Computed values

Formula	Functional	Work per unit area to separate the interface into two free surfaces [J/m2]	Shortest interfacial contact distance [Å]	Interface dipole (ID) [eV]
Immm LiC(101) on Fm-3m NaCl(100)	r2SCAN+rVV10	0.421	2.39	0.228